* calcium ferrite (CaFe2O4) (space group I41/amd): r²SCAN+U net spin moment 0.00 μ_B/atom
* Sc3Fe (space group Cmcm): r2SCAN net spin moment 0.00 μ_B/atom